We ran DFT (r2SCAN) on BaSr2Zn3O6 in C2 and found that its shortest Zn nearest-neighbour distance is 1.912 angstrom and its longest Zn–neighbour distance in the first coordination sphere is 2.028 angstrom.